Computed values

formula	space group	case	functional	result	measured
BaSi₂	Pnma	In_Si (site 3 of 3), 1 in 16	PBE+D4	calculated largest eigenvalue gap in the neighborhood of the Fermi level 0.404 eV; calculated electronic gap between occupied and empty levels 0.000 eV	undoped BaSi2 (Pnma): band gap 1.3 eV
W6Mo	C2/m	-	PET-OMat-S (machine-learned potential)	atomic volume 16 A^3/atom	-